First-principles data

At the DFT-r2SCAN level, a (010)-oriented surface of CdK₂O₂ (space group Pbcn, #60) (thickness t = 9.2 Å) shows a surface energy of 0.6 J/m².